Relaxed structures from a DFT study of the reaction Al-O-H* + LaCp3 → Al-O-La(C5H5)2* + CpH (next cycle's ligand exchange; following O-H* + AlMe3 → O-AlMe2* + CH4 and then O-AlMe2* + H2O → O-AlMe(OH)* + CH4 and then O-AlMe(OH)* + H2O → O-Al(OH)2* + CH4; the grafted Al is bonded to one O and one OH of the surface) on α-cristobalite SiO2(101) with 4.9 single silanols per nm²

They can include metastable forms, forms that only their symmetry keeps from distorting, and reference structures, such as a clean host or a free molecule. Many lattices were held, and may come from another functional. Learned potentials proposed many of the starting structures, and made any amorphous part.

A slab (1 Al, 15 C, 32 H, 1 La, 66 O and 32 Si atoms), relaxed in r2SCAN+rVV10 with the first 40 atoms held:
147
Lattice="12.8567 0 0 -2.0524 12.6918 0 0 0 27.5" pbc="T T F"
H 7.08 2.814 6
H 3.353 5.987 6
H -0.375 9.16 6
H 8.755 12.333 6
H 1.73 0.184 6.474
H 10.859 3.357 6.474
H 7.132 6.53 6.474
H 3.405 9.703 6.474
O 5.86 1.102 7.332
O 2.133 4.275 7.332
O 11.262 7.448 7.332
O 7.535 10.621 7.332
Si 6.589 2.542 7.355
Si 2.862 5.715 7.355
Si -0.866 8.888 7.355
Si 8.264 12.061 7.355
Si 2.254 0.294 7.843
O 9.266 0.518 7.774
Si 11.383 3.467 7.843
O 5.539 3.691 7.774
Si 7.656 6.64 7.843
O 1.812 6.864 7.774
Si 3.929 9.813 7.843
O 10.942 10.037 7.774
O 0 2.816 7.898
O 9.129 5.989 7.898
O 5.402 9.162 7.898
O 1.675 12.335 7.898
Si 5.232 0.017 8.345
O 2.383 1.84 8.29
Si 1.505 3.19 8.345
O 11.512 5.013 8.29
Si 10.634 6.363 8.345
O 7.785 8.186 8.29
Si 6.907 9.536 8.345
O 4.058 11.358 8.29
O 7.806 2.577 8.414
O 4.078 5.75 8.414
O 0.351 8.923 8.414
O 9.48 12.096 8.414
Si 5.382 4.893 8.841
Si 1.651 8.062 8.846
Si 9.1 1.716 8.856
O 10.407 2.669 8.868
O 6.677 5.857 8.866
O 2.952 9.021 8.869
Si 10.783 11.241 8.857
O -0.772 12.196 8.866
O 5.234 0.684 9.81
O 1.538 3.81 9.836
O 10.661 7.006 9.826
O 6.899 10.2 9.821
O 8.861 1.138 10.346
O 5.221 4.287 10.327
O 1.476 7.42 10.321
O 10.616 10.689 10.371
Si 4.585 0.483 11.269
O 0.052 2.187 11.273
Si 0.868 3.584 11.285
O 9.24 5.343 11.267
Si 10.014 6.764 11.281
O 5.443 8.59 11.273
Si 6.251 10.001 11.283
O 1.745 11.758 11.28
O 3.583 1.703 11.61
O -0.135 4.815 11.592
O 8.993 7.971 11.619
O 5.244 11.195 11.67
Si 5.725 4.543 11.841
Si 1.946 7.676 11.845
Si 9.386 1.331 11.869
Si -1.761 10.905 11.907
O 10.85 0.673 12.014
O 7.178 3.919 12.134
O 5.86 6.13 12.129
O 3.424 7.076 12.149
O 2.071 9.254 12.122
O 9.556 2.897 12.229
O -0.286 10.306 12.171
Si 4.976 7.454 12.316
O -1.682 12.462 12.329
O 5.78 0.551 12.352
Si 12.357 1.134 12.381
O 2.016 3.614 12.429
Si 8.733 4.275 12.386
O 11.18 6.796 12.405
O 7.441 9.972 12.377
Si 1.283 10.65 12.379
Si 8.759 9.115 12.743
Si 3.387 2.827 12.767
O 4.642 3.853 12.813
Si -0.362 5.917 12.76
O 0.913 6.922 12.834
O 10.048 10.088 12.844
Si 4.995 12.335 12.814
O 8.359 0.594 12.881
O 12.469 1.889 13.812
O 1.69 11.155 13.838
O 8.95 4.913 13.866
O 5.221 8.013 13.856
H 6.149 8.135 14.122
O 3.201 2.18 14.24
H 9.859 4.904 14.199
O -0.687 5.171 14.167
O 8.367 8.437 14.176
O 4.592 11.676 14.219
H -0.348 4.271 14.278
H -0.739 9.091 14.371
H 8.923 7.72 14.504
H -0.06 1.366 14.568
H 1.85 0.156 14.694
H 3.982 1.83 14.676
H 4.183 8.799 14.687
Al 3.091 11.097 14.84
H 10.523 11.248 15.055
O 3.51 9.344 15.214
H 1.398 7.805 15.321
C -0.6 8.757 15.39
H 2.771 8.793 15.528
C 1.253 0.079 15.592
C -1.91 11.919 15.791
C 0.578 8.178 15.929
H 10.278 9.15 16.323
C 11.287 8.768 16.411
O 2.444 11.635 16.364
C 1.487 0.781 16.803
H 2.262 1.52 16.966
H 2.99 11.78 17.14
C 10.509 12.078 17.126
C 0.336 7.847 17.28
La 0.19 10.796 17.361
C -0.99 8.22 17.581
H 9.666 11.577 17.585
C 0.527 0.356 17.743
H 1.03 7.36 17.952
H 11.37 8.088 18.534
H 0.426 0.713 18.759
H 2.988 12.168 19.153
H 2.845 9.475 19.252
C 2.113 11.58 19.407
C 2.044 10.167 19.481
C 0.874 12.105 19.818
H 2.672 0.463 19.88
C 0.764 9.825 19.961
H 0.405 8.823 20.15
C 0.032 11.018 20.153
H -0.982 11.092 20.528

A slab (1 Al, 15 C, 32 H, 1 La, 66 O and 32 Si atoms), relaxed in r2SCAN+rVV10 with the first 40 atoms held:
147
Lattice="12.8567 0 0 -2.0524 12.6918 0 0 0 27.5" pbc="T T F"
H 7.08 2.814 6
H 3.353 5.987 6
H -0.375 9.16 6
H 8.755 12.333 6
H 1.73 0.184 6.474
H 10.859 3.357 6.474
H 7.132 6.53 6.474
H 3.405 9.703 6.474
O 5.86 1.102 7.332
O 2.133 4.275 7.332
O 11.262 7.448 7.332
O 7.535 10.621 7.332
Si 6.589 2.542 7.355
Si 2.862 5.715 7.355
Si -0.866 8.888 7.355
Si 8.264 12.061 7.355
Si 2.254 0.294 7.843
O 9.266 0.518 7.774
Si 11.383 3.467 7.843
O 5.539 3.691 7.774
Si 7.656 6.64 7.843
O 1.812 6.864 7.774
Si 3.929 9.813 7.843
O 10.942 10.037 7.774
O 0 2.816 7.898
O 9.129 5.989 7.898
O 5.402 9.162 7.898
O 1.675 12.335 7.898
Si 5.232 0.017 8.345
O 2.383 1.84 8.29
Si 1.505 3.19 8.345
O 11.512 5.013 8.29
Si 10.634 6.363 8.345
O 7.785 8.186 8.29
Si 6.907 9.536 8.345
O 4.058 11.358 8.29
O 7.806 2.577 8.414
O 4.078 5.75 8.414
O 0.351 8.923 8.414
O 9.48 12.096 8.414
Si 5.38 4.894 8.85
Si 1.647 8.062 8.848
Si 9.1 1.719 8.854
O 10.41 2.668 8.867
O 6.681 5.851 8.865
O 2.953 9.015 8.869
Si 10.784 11.24 8.86
O -0.773 12.197 8.865
O 5.226 0.679 9.813
O 1.562 3.808 9.833
O 10.679 7.007 9.822
O 6.926 10.15 9.841
O 8.851 1.163 10.349
O 5.202 4.327 10.349
O 1.415 7.447 10.323
O 10.628 10.691 10.377
O 0.097 2.141 11.24
O 9.24 5.309 11.206
Si 4.593 0.428 11.273
Si 0.901 3.547 11.276
Si 10.013 6.731 11.257
O 5.448 8.538 11.306
Si 6.273 9.933 11.3
O 1.777 11.687 11.254
O -0.136 4.753 11.573
O 8.989 7.928 11.603
O 5.296 11.166 11.642
O 3.572 1.617 11.663
Si 1.919 7.647 11.845
Si 9.383 1.344 11.868
Si 5.688 4.55 11.878
Si 11.092 10.884 11.921
O 10.852 0.694 11.983
O 3.384 7.001 12.042
O 7.16 3.933 12.12
O 2.051 9.21 12.201
O -0.287 10.298 12.199
O 5.795 0.481 12.349
O 9.537 2.905 12.272
O 5.803 6.117 12.261
Si 12.361 1.125 12.357
O 2.034 3.579 12.428
Si 8.709 4.288 12.357
O 11.167 6.727 12.395
Si 4.896 7.451 12.376
O 7.443 9.891 12.423
Si 1.29 10.629 12.393
O -1.7 12.441 12.36
Si -0.367 5.853 12.733
Si 3.383 2.759 12.807
O 4.644 3.776 12.828
O 0.885 6.878 12.834
Si 8.782 9.046 12.76
O 10.042 10.058 12.842
Si 5.036 12.288 12.789
O 8.374 0.582 12.875
O 12.448 1.915 13.779
O 8.926 5.01 13.81
O 1.678 11.21 13.832
O 4.925 8.071 13.884
O -0.672 5.101 14.148
H -0.421 4.166 14.194
H 9.83 4.972 14.158
H 8.6 7.339 14.184
O 8.569 8.306 14.195
H 5.744 8.49 14.169
O 4.66 11.618 14.194
O 3.147 2.149 14.278
H -0.052 1.425 14.539
H 1.702 0.162 14.561
H 11.245 7.916 14.579
H 3.724 1.477 14.683
Al 3.074 11.456 14.844
H 0.804 8.854 15.108
H 11.009 10.774 15.351
C 1.233 0.048 15.529
C -1.163 8.091 15.548
H 0.787 7.175 15.563
O 4.546 0.173 15.795
C 0.307 8.139 15.785
H 3.193 9.372 16.027
C -1.576 11.63 15.956
O 2.889 10.275 16.146
H 5.209 0.677 16.275
C 1.359 0.944 16.624
H 1.886 1.89 16.598
C 11.041 8.369 16.695
H 9.967 8.437 16.814
C 0.416 8.491 17.237
La 0.902 11.433 17.273
C 10.941 11.832 17.316
C 0.669 0.385 17.719
C -0.838 8.608 17.746
H 1.341 8.502 17.804
H 10.337 11.172 17.925
H 5.786 0.014 18.744
H 0.563 0.834 18.698
H -1.086 8.813 18.783
C 2.849 12.222 19.142
H 3.453 10.083 19.18
C 2.708 10.84 19.384
C 3.701 0.171 19.529
H 3.499 1.234 19.48
C 1.42 10.623 19.923
C 0.767 11.873 20.018
H 1.015 9.67 20.239
H -0.228 12.042 20.408

A slab (1 Al, 15 C, 32 H, 1 La, 66 O and 32 Si atoms), relaxed in r2SCAN+rVV10 with the first 40 atoms held:
147
Lattice="12.8567 0 0 -2.0524 12.6918 0 0 0 27.5" pbc="T T F"
H 7.08 2.814 6
H 3.353 5.987 6
H -0.375 9.16 6
H 8.755 12.333 6
H 1.73 0.184 6.474
H 10.859 3.357 6.474
H 7.132 6.53 6.474
H 3.405 9.703 6.474
O 5.86 1.102 7.332
O 2.133 4.275 7.332
O 11.262 7.448 7.332
O 7.535 10.621 7.332
Si 6.589 2.542 7.355
Si 2.862 5.715 7.355
Si -0.866 8.888 7.355
Si 8.264 12.061 7.355
Si 2.254 0.294 7.843
O 9.266 0.518 7.774
Si 11.383 3.467 7.843
O 5.539 3.691 7.774
Si 7.656 6.64 7.843
O 1.812 6.864 7.774
Si 3.929 9.813 7.843
O 10.942 10.037 7.774
O 0 2.816 7.898
O 9.129 5.989 7.898
O 5.402 9.162 7.898
O 1.675 12.335 7.898
Si 5.232 0.017 8.345
O 2.383 1.84 8.29
Si 1.505 3.19 8.345
O 11.512 5.013 8.29
Si 10.634 6.363 8.345
O 7.785 8.186 8.29
Si 6.907 9.536 8.345
O 4.058 11.358 8.29
O 7.806 2.577 8.414
O 4.078 5.75 8.414
O 0.351 8.923 8.414
O 9.48 12.096 8.414
Si 5.377 4.893 8.846
Si 1.653 8.065 8.843
Si 9.104 1.719 8.856
O 10.408 2.673 8.866
O 6.68 5.848 8.867
O 2.954 9.022 8.867
Si 10.782 11.237 8.861
O -0.775 12.197 8.864
O 5.233 0.685 9.809
O 1.51 3.826 9.833
O 10.652 6.984 9.835
O 6.941 10.184 9.817
O 5.153 4.328 10.34
O 1.486 7.448 10.328
O 8.897 1.153 10.355
O 10.628 10.656 10.365
Si 4.589 0.467 11.266
O 0.08 2.196 11.303
Si 0.865 3.611 11.297
O 9.24 5.357 11.347
Si 10.025 6.77 11.304
O 5.522 8.547 11.289
Si 6.289 9.98 11.271
O 1.737 11.752 11.278
O 3.589 1.681 11.623
O -0.13 4.838 11.645
O 9.007 7.986 11.62
O 5.255 11.177 11.566
Si 5.696 4.524 11.85
Si 1.983 7.714 11.84
Si 9.4 1.341 11.885
Si -1.746 10.876 11.903
O 7.152 3.862 12.004
O 10.871 0.712 12.07
O 3.452 7.092 12.127
O 2.124 9.287 12.146
O 5.854 6.095 12.224
O -0.272 10.272 12.173
O 5.791 0.504 12.344
O 9.519 2.899 12.299
O -1.646 12.447 12.259
Si 12.398 1.114 12.391
O 2.035 3.631 12.416
Si 8.667 4.269 12.403
O 11.204 6.814 12.41
Si 5.001 7.45 12.351
O 7.465 10.009 12.378
Si 1.284 10.658 12.393
Si 5.024 12.277 12.743
Si 3.372 2.804 12.772
O 4.645 3.8 12.838
Si -0.316 5.977 12.791
O 0.948 6.99 12.843
Si 8.766 9.122 12.753
O 8.375 0.545 12.851
O 10.058 10.09 12.856
O 12.495 1.738 13.887
O 8.816 4.954 13.87
O 5.184 8.068 13.879
O 1.67 11.187 13.858
O 4.658 11.543 14.114
H 0.519 1.893 14.248
H 6.385 2.005 14.187
O 3.077 2.14 14.227
H 6.104 8.206 14.168
O 8.342 8.412 14.16
O -0.422 5.355 14.279
H 11.724 4.73 14.447
H 8.776 7.582 14.393
H 3.763 1.608 14.645
H 8.541 4.395 14.621
H 4.121 8.907 14.701
Al 3.119 11.2 14.796
H 8.89 1.855 15.144
C 6.753 2.489 15.082
H 2.62 8.807 15.238
O 3.384 9.396 15.204
C 8.082 2.44 15.563
H 6.888 11.954 15.711
H 4.963 3.599 15.811
C 6.007 3.338 15.932
O 2.918 12.214 16.195
C 8.152 3.259 16.719
H 2.086 12.261 16.673
C 6.676 11.971 16.773
C 6.87 3.813 16.941
H 5.193 10.321 17.007
H 9.031 3.428 17.329
H 10.036 0.915 17.524
C 5.775 11.119 17.453
La 6.602 1 17.557
C 9.297 0.151 17.726
H 6.601 4.487 17.744
H 3.075 0.969 18.028
H 4.193 3.358 18.442
C 3.934 1.161 18.662
C 5.78 11.467 18.819
C 4.503 2.428 18.899
C 6.684 12.542 18.988
C 4.618 0.213 19.464
H 2.353 11.844 19.526
H 5.197 10.995 19.599
C 5.545 2.268 19.841
H 8.979 0.335 19.925
C 5.604 0.901 20.199
H 6.163 3.06 20.247
H 6.287 0.461 20.912

A slab (1 Al, 15 C, 32 H, 1 La, 66 O and 32 Si atoms), relaxed in r2SCAN+rVV10 with the first 40 atoms held:
147
Lattice="12.8567 0 0 -2.0524 12.6918 0 0 0 27.5" pbc="T T F"
H 7.08 2.814 6
H 3.353 5.987 6
H -0.375 9.16 6
H 8.755 12.333 6
H 1.73 0.184 6.474
H 10.859 3.357 6.474
H 7.132 6.53 6.474
H 3.405 9.703 6.474
O 5.86 1.102 7.332
O 2.133 4.275 7.332
O 11.262 7.448 7.332
O 7.535 10.621 7.332
Si 6.589 2.542 7.355
Si 2.862 5.715 7.355
Si -0.866 8.888 7.355
Si 8.264 12.061 7.355
Si 2.254 0.294 7.843
O 9.266 0.518 7.774
Si 11.383 3.467 7.843
O 5.539 3.691 7.774
Si 7.656 6.64 7.843
O 1.812 6.864 7.774
Si 3.929 9.813 7.843
O 10.942 10.037 7.774
O 0 2.816 7.898
O 9.129 5.989 7.898
O 5.402 9.162 7.898
O 1.675 12.335 7.898
Si 5.232 0.017 8.345
O 2.383 1.84 8.29
Si 1.505 3.19 8.345
O 11.512 5.013 8.29
Si 10.634 6.363 8.345
O 7.785 8.186 8.29
Si 6.907 9.536 8.345
O 4.058 11.358 8.29
O 7.806 2.577 8.414
O 4.078 5.75 8.414
O 0.351 8.923 8.414
O 9.48 12.096 8.414
Si 5.382 4.891 8.842
Si 1.652 8.061 8.847
Si 9.1 1.716 8.857
O 10.407 2.669 8.866
O 6.677 5.856 8.864
O 2.952 9.02 8.867
Si 10.783 11.241 8.855
O -0.774 12.198 8.865
O 5.215 0.698 9.804
O 1.536 3.822 9.829
O 10.659 7.011 9.824
O 6.902 10.203 9.819
O 8.872 1.134 10.347
O 5.219 4.282 10.326
O 1.487 7.414 10.321
O 10.622 10.677 10.364
Si 4.591 0.499 11.277
O 0.058 2.214 11.285
Si 0.878 3.611 11.283
O 9.258 5.347 11.275
Si 10.022 6.773 11.284
O 5.461 8.587 11.27
Si 6.261 10.003 11.283
O 1.75 11.773 11.287
O 3.582 1.707 11.647
O -0.124 4.843 11.59
O 9.001 7.978 11.631
O 5.252 11.191 11.674
Si 5.735 4.535 11.837
Si 1.967 7.683 11.84
Si 9.398 1.329 11.87
Si -1.743 10.902 11.893
O 10.867 0.676 12.018
O 7.193 3.913 12.109
O 5.878 6.125 12.113
O 3.442 7.08 12.15
O 2.096 9.264 12.092
O 9.571 2.897 12.225
O -0.27 10.301 12.161
O 5.809 0.56 12.327
Si 4.998 7.448 12.309
O -1.657 12.466 12.29
Si 12.377 1.134 12.367
O 2.033 3.65 12.415
Si 8.742 4.273 12.382
O 11.194 6.822 12.402
O 7.455 9.981 12.372
Si 1.3 10.65 12.37
Si 8.774 9.131 12.746
Si 3.395 2.848 12.792
O 4.657 3.858 12.819
Si -0.349 5.945 12.758
O 0.928 6.946 12.84
O 10.064 10.104 12.844
Si 5.003 12.338 12.814
O 8.379 0.584 12.883
O 12.533 1.856 13.818
O 5.256 8 13.85
O 1.697 11.133 13.841
O 8.945 4.903 13.867
H 6.185 8.116 14.116
H 9.852 4.906 14.206
O -0.68 5.205 14.168
O 8.385 8.473 14.19
O 4.592 11.681 14.217
O 3.3 2.249 14.287
H -0.316 4.321 14.304
H -0.769 9.176 14.412
H -0.145 1.267 14.573
H 2.448 1.92 14.598
H 8.969 7.797 14.552
H 0.008 12.626 14.64
H 4.224 8.79 14.66
Al 3.097 11.094 14.844
H 10.546 11.373 15.071
O 3.541 9.332 15.178
H 1.335 7.868 15.398
C -0.659 8.829 15.431
C 1.442 0.046 15.523
H 2.843 8.769 15.545
C -1.822 12.049 15.761
C 0.494 8.221 15.986
H 10.211 9.266 16.334
C 11.209 8.859 16.436
O 2.453 11.522 16.406
C 1.754 0.8 16.688
H 2.63 1.421 16.829
C 10.613 12.352 17.075
H 3.012 11.735 17.157
C 0.22 7.884 17.33
La 0.187 10.808 17.407
C 0.739 0.565 17.635
C -1.103 8.286 17.611
H 9.712 11.989 17.553
H 0.892 7.382 18.013
H 0.678 1 18.624
H 11.238 8.158 18.553
H 3.058 11.975 19.215
H 2.636 9.321 19.417
C 2.119 11.493 19.469
C 1.905 10.099 19.597
H 2.838 0.538 19.839
C 0.932 12.158 19.825
C 0.585 9.909 20.054
C -0.025 11.177 20.179
H 0.121 8.957 20.272
H -1.034 11.368 20.523

A slab (1 Al, 15 C, 32 H, 1 La, 66 O and 32 Si atoms), relaxed in r2SCAN+rVV10 with the first 40 atoms held:
147
Lattice="12.8567 0 0 -2.0524 12.6918 0 0 0 27.5" pbc="T T F"
H 7.08 2.814 6
H 3.353 5.987 6
H -0.375 9.16 6
H 8.755 12.333 6
H 1.73 0.184 6.474
H 10.859 3.357 6.474
H 7.132 6.53 6.474
H 3.405 9.703 6.474
O 5.86 1.102 7.332
O 2.133 4.275 7.332
O 11.262 7.448 7.332
O 7.535 10.621 7.332
Si 6.589 2.542 7.355
Si 2.862 5.715 7.355
Si -0.866 8.888 7.355
Si 8.264 12.061 7.355
Si 2.254 0.294 7.843
O 9.266 0.518 7.774
Si 11.383 3.467 7.843
O 5.539 3.691 7.774
Si 7.656 6.64 7.843
O 1.812 6.864 7.774
Si 3.929 9.813 7.843
O 10.942 10.037 7.774
O 0 2.816 7.898
O 9.129 5.989 7.898
O 5.402 9.162 7.898
O 1.675 12.335 7.898
Si 5.232 0.017 8.345
O 2.383 1.84 8.29
Si 1.505 3.19 8.345
O 11.512 5.013 8.29
Si 10.634 6.363 8.345
O 7.785 8.186 8.29
Si 6.907 9.536 8.345
O 4.058 11.358 8.29
O 7.806 2.577 8.414
O 4.078 5.75 8.414
O 0.351 8.923 8.414
O 9.48 12.096 8.414
Si 5.382 4.892 8.841
Si 1.652 8.062 8.847
Si 9.1 1.716 8.856
O 10.407 2.669 8.866
O 6.677 5.857 8.865
O 2.952 9.02 8.868
Si 10.783 11.242 8.856
O -0.772 12.196 8.865
O 5.234 0.686 9.808
O 1.539 3.814 9.833
O 10.656 7.007 9.826
O 6.899 10.198 9.821
O 8.863 1.134 10.345
O 5.22 4.288 10.327
O 1.479 7.419 10.321
O 10.619 10.689 10.369
Si 4.589 0.486 11.269
O 0.048 2.195 11.267
Si 0.869 3.59 11.282
O 9.24 5.348 11.274
Si 10.015 6.769 11.285
O 5.445 8.59 11.275
Si 6.253 10.001 11.283
O 1.749 11.761 11.282
O 3.585 1.705 11.608
O -0.129 4.824 11.588
O 8.998 7.979 11.629
O 5.245 11.195 11.67
Si 5.727 4.542 11.84
Si 1.951 7.678 11.844
Si 9.389 1.33 11.867
Si -1.754 10.912 11.902
O 10.855 0.673 12.011
O 7.18 3.916 12.127
O 5.864 6.13 12.128
O 2.077 9.256 12.117
O 9.56 2.898 12.219
O 3.428 7.076 12.151
O -0.281 10.309 12.166
O 5.785 0.555 12.349
Si 4.98 7.453 12.316
O -1.671 12.471 12.316
Si 12.36 1.139 12.376
O 2.018 3.615 12.425
Si 8.734 4.274 12.386
O 11.185 6.803 12.403
O 7.442 9.972 12.378
Si 1.288 10.651 12.378
Si 8.766 9.127 12.748
Si 3.388 2.828 12.766
O 4.643 3.854 12.813
Si -0.359 5.922 12.759
O 0.916 6.927 12.836
O 10.053 10.103 12.842
Si 4.997 12.336 12.813
O 8.363 0.593 12.879
O 12.475 1.893 13.808
O 1.692 11.151 13.84
O 8.943 4.898 13.872
O 5.226 8.011 13.858
H 6.154 8.128 14.127
O 3.2 2.178 14.237
H 9.852 4.903 14.206
O -0.686 5.174 14.164
O 8.384 8.465 14.191
O 4.591 11.679 14.219
H -0.349 4.274 14.276
H -0.809 9.128 14.371
H -0.045 1.371 14.561
H 8.984 7.808 14.561
H 1.837 0.129 14.692
H 3.985 1.851 14.684
H 4.194 8.799 14.688
Al 3.092 11.096 14.843
H 10.495 11.247 15.074
H 1.362 7.862 15.249
O 3.521 9.344 15.216
C -0.647 8.776 15.382
H 2.789 8.789 15.536
C 1.243 0.065 15.594
C -1.927 11.917 15.803
C 0.547 8.201 15.883
C 11.263 8.762 16.425
H 10.251 9.142 16.37
O 2.44 11.622 16.369
C 1.491 0.771 16.801
H 2.273 1.503 16.955
H 2.985 11.762 17.148
C 10.502 12.086 17.139
C 0.339 7.842 17.232
La 0.179 10.782 17.36
C -0.983 8.198 17.571
H 9.655 11.597 17.605
C 0.533 0.36 17.747
H 1.053 7.351 17.881
H 11.401 8.046 18.533
H 0.439 0.724 18.761
H 2.849 9.451 19.237
H 2.966 12.148 19.164
C 2.097 11.548 19.414
C 2.042 10.134 19.473
C 0.854 12.057 19.834
H 2.643 0.411 19.908
C 0.766 9.774 19.951
H 0.416 8.767 20.13
C 0.022 10.959 20.157
H -0.991 11.018 20.535

A slab (1 Al, 15 C, 32 H, 1 La, 66 O and 32 Si atoms), relaxed in r2SCAN+rVV10 with the first 40 atoms held:
147
Lattice="12.8567 0 0 -2.0524 12.6918 0 0 0 27.5" pbc="T T F"
H 7.08 2.814 6
H 3.353 5.987 6
H -0.375 9.16 6
H 8.755 12.333 6
H 1.73 0.184 6.474
H 10.859 3.357 6.474
H 7.132 6.53 6.474
H 3.405 9.703 6.474
O 5.86 1.102 7.332
O 2.133 4.275 7.332
O 11.262 7.448 7.332
O 7.535 10.621 7.332
Si 6.589 2.542 7.355
Si 2.862 5.715 7.355
Si -0.866 8.888 7.355
Si 8.264 12.061 7.355
Si 2.254 0.294 7.843
O 9.266 0.518 7.774
Si 11.383 3.467 7.843
O 5.539 3.691 7.774
Si 7.656 6.64 7.843
O 1.812 6.864 7.774
Si 3.929 9.813 7.843
O 10.942 10.037 7.774
O 0 2.816 7.898
O 9.129 5.989 7.898
O 5.402 9.162 7.898
O 1.675 12.335 7.898
Si 5.232 0.017 8.345
O 2.383 1.84 8.29
Si 1.505 3.19 8.345
O 11.512 5.013 8.29
Si 10.634 6.363 8.345
O 7.785 8.186 8.29
Si 6.907 9.536 8.345
O 4.058 11.358 8.29
O 7.806 2.577 8.414
O 4.078 5.75 8.414
O 0.351 8.923 8.414
O 9.48 12.096 8.414
Si 1.649 8.063 8.848
Si 10.783 11.241 8.845
Si 9.106 1.718 8.855
O 10.407 2.675 8.868
Si 5.376 4.892 8.856
O 6.681 5.847 8.867
O 2.955 9.017 8.868
O -0.774 12.197 8.864
O 5.258 0.71 9.804
O 1.542 3.831 9.821
O 10.619 6.991 9.836
O 6.942 10.14 9.847
O 1.435 7.458 10.33
O 10.592 10.657 10.331
O 8.931 1.118 10.353
O 5.168 4.333 10.358
O 1.799 11.643 11.08
Si 4.56 0.4 11.222
O 0.055 2.179 11.223
Si 0.871 3.578 11.261
O 9.225 5.335 11.323
Si 9.998 6.76 11.31
O 5.519 8.441 11.272
Si 6.317 9.848 11.3
O 3.536 1.562 11.646
O -0.135 4.797 11.589
O 5.266 11.043 11.647
O 8.998 7.967 11.698
Si -1.729 10.889 11.842
Si 9.433 1.327 11.883
Si 5.662 4.475 11.895
Si 1.946 7.664 11.851
O -0.26 10.249 12.026
O 10.899 0.715 12.146
O 7.139 3.854 12.071
O 3.414 7.026 12.055
O 2.099 9.231 12.2
O -1.591 12.457 12.196
O 5.76 0.405 12.332
O 9.517 2.885 12.264
O 5.78 6.029 12.348
Si 1.29 10.636 12.262
Si 12.452 1.115 12.365
O 2.024 3.573 12.391
Si 8.666 4.256 12.403
O 11.195 6.788 12.397
Si 4.943 7.403 12.382
O 7.441 9.883 12.458
Si -0.359 5.904 12.748
Si 5.03 12.263 12.657
O 8.372 0.507 12.828
Si 3.327 2.7 12.8
O 4.63 3.664 12.835
O 0.921 6.897 12.841
Si 8.835 9.122 12.834
O 10.068 10.16 12.806
O 1.631 11.373 13.629
O -0.163 1.776 13.833
O 8.763 4.843 13.907
O 5.064 8.127 13.852
O 4.569 11.542 14.135
H 0.747 1.734 14.17
O 2.954 2.057 14.226
O -0.702 5.176 14.163
H -0.337 4.296 14.317
H 9.639 5.055 14.251
O 8.657 8.528 14.325
H -0.214 8.731 14.254
H 5.815 7.846 14.389
H 5.076 10.75 14.378
H 3.578 1.482 14.735
H 9.439 8.534 14.903
Al 2.782 11.538 14.876
H -0.392 11.292 15.075
C -0.698 9.082 15.157
H 2.992 7.139 15.314
H 3.2 9.298 15.54
O 4.596 0.39 15.581
C -0.785 10.427 15.595
H 0.618 6.08 15.908
O 2.881 10.136 15.898
H 11.383 7.195 16.055
C 11.476 8.274 16.094
C 2.585 7.023 16.315
H 4.936 0.69 16.424
C 1.342 6.437 16.625
C -1.515 10.447 16.8
C 10.987 9.119 17.123
La 1.015 9.159 17.449
H -1.756 11.328 17.379
C 3.236 7.349 17.533
H 4.214 7.802 17.639
C 1.213 6.409 18.032
H 10.418 8.803 17.989
H 0.623 12.503 18.194
H 3.199 11.709 18.317
H 0.376 6.002 18.588
C 2.391 6.959 18.591
C 2.361 11.258 18.835
C 1.01 11.673 18.77
H 2.604 7.065 19.646
C 0.259 10.817 19.605
C 2.443 10.147 19.698
H -0.807 10.878 19.785
H 3.344 9.605 19.953
C 1.14 9.869 20.171
H 0.87 9.086 20.868
